HfSiC2 in P3m1 was studied in HSE06@PBE, where its calculated direct gap Eg,dir equals 2.096 eV.